DFT results

| crystal | symmetry | system | method | remark | result |
|---|---|---|---|---|---|
| monoclinic GeSiC(010) | Cm, no. 8 | 8.3 Å thick layer | DFT (PBEsol) | - | work function 4.43 eV |
| trigonal Ga2BP3 | P3m1, no. 156 | - | HSE06 hybrid DFT | - | mean electron effective mass 0.36 m_e |
| alpha-cristobalite GeO2 | P41212, no. 92 | substitutional beryllium impurity at the germanium site (Be_Ge), 1 out of 8 | r2SCAN meta-GGA | - | lattice constant a 5.065 Å; lattice constant c 6.818 Å; mean distance from the doped site to its 4 nearest neighbours 1.590 Å; change in volume per atom -1.184 % |
| triclinic In6HgTe4(110) | P-1, no. 2 | 8.1 Å thick layer | MS-PBEl | - | theoretical band gap 0.63 eV |
| monoclinic WMo4S8Se2 | Cm, no. 8 | - | r²SCAN+rVV10 | - | theoretical widest gap near the Fermi level 0.561 eV; theoretical gap between filled and empty levels 0.561 eV |
| MgWPd6 | P4/mmm | neutral Mg-on-W antisite, 32-atom cell | DFT (PBEsol) | - | density of states within about 0.4 eV of the Fermi level 0.579 states/eV per atom |
| orthorhombic Rb2Co2NiS4 | Fmmm, no. 69 | - | r²SCAN+rVV10 | - | volume 21.5 Å³/atom |
| ZrTi2MoZn2 | Cmmm | - | r²SCAN+SOC | - | volume 16.6 Å³/atom |
| rhombohedral BaCaPtAl | R3m, no. 160 | substitutional gold impurity at the platinum site (Au_Pt), doped with 25% gold | DFT (PBEsol) | - | density of states within about 0.4 eV of the Fermi level 0.890 states/eV per atom |
| hexagonal MgRh6Si4 | P-6m2, no. 187 | neutral vacant rhodium site (Va_Rh) (4-fold site), periodic cell with 33 atoms | r2SCAN meta-GGA | - | density of states within about 0.4 eV of the Fermi level 0.337 states/eV per atom |
| tetragonal CdHg2S3(100) | I-4m2, no. 119 | 8.3 Å thick layer | optB88-vdW | - | ionization energy 5.75 eV |
| cubic MgNi4Sb | F-43m, no. 216 | substitutional indium impurity at the magnesium site (In_Mg), 1 out of 4 | PBEsol+DMFT | - | largest lasting moment of a d shell in the paramagnet 0.142 μB; largest instantaneous moment of a d shell 0.997 μB |
| tetragonal TlHF2(100) | I4/mcm, no. 140 | 14.6 Å thick layer | r2SCAN meta-GGA | - | theoretical band gap 4.08 eV |
| tetragonal SrLaSi4 | I-4m2, no. 119 | substitutional barium impurity at the strontium site (Ba_Sr), 1 out of 9 | r2SCAN meta-GGA | - | density of states within about 0.4 eV of the Fermi level 0.303 states/eV per atom |
| rhombohedral Ba2AuP | R-3m, no. 166 | - | HSE06 hybrid DFT | - | theoretical band gap 1.30 eV |
| monoclinic Sr2Mg3Ag2 | C2/m, no. 12 | substitutional zinc impurity at the magnesium site (Zn_Mg) (next to 4 Ag and 2 Mg), 1 out of 12 | r2SCAN meta-GGA | - | substitution energy 0.04 eV |
| monoclinic HgZnSSe | Cm, no. 8 | neutral vacant mercury site (Va_Hg) (site 2 of 3), 48-atom supercell, referenced to the pure elements | vdW-DF2 | doubtful: it includes the strain energy of another functional's geometry | formation energy -0.90 eV |
| trigonal PdNi5 | P-3m1, no. 164 | - | r²SCAN+rVV10 | - | density of states within about 0.2 eV of the Fermi level 1.241 states/eV per atom; spin polarisation near the Fermi level -75.29 %; largest spin moment on one atom 0.847 μB |
| tetragonal Fe2Co3Pd3 | P-4m2, no. 115 | neutral iron-on-palladium antisite (Fe_Pd) (next to 4 Co, 4 Fe and 4 Pd), 32-atom supercell, referenced to the pure elements | MACE-MPA-0 (machine-learned potential) | - | formation energy 0.37 eV |
| BaFe2C2 | I4/mmm | Mn substituting for Fe, 1 in 10 | r2SCAN meta-GGA | - | lattice constant a 3.515 Å; lattice constant c 11.22 Å; mean distance from the doped site to its 4 nearest neighbours 1.895 Å; change in volume per atom 0.537 % |
| Ir5ZnAl4 | P4/mmm | (110) surface, 8.4 Å film | HSE06 hybrid DFT | - | density of states within about 0.2 eV of the Fermi level 0.421 states/eV per atom |
| trigonal Hf3NbC2Si2 | P3m1, no. 156 | - | r2SCAN meta-GGA | - | lattice constant a 3.250 Å; lattice constant c 13.14 Å; density 9.791 g/cm³; mean distance to the nearest neighbour 2.378 Å; shortest distance between two atoms 2.238 Å |
| orthorhombic Sc4NiPt3Pd4Zn2Cd2 | Fmm2, no. 42 | - | MACE-MPA-0 (machine-learned potential) | - | transverse speed of sound in a polycrystal 2.148 km/s; elastic Debye temperature 281.3 K |
| tetragonal La5In2As | I4/mcm, no. 140 | - | DFT (PBEsol) | - | density of states within about 0.4 eV of the Fermi level 0.973 states/eV per atom |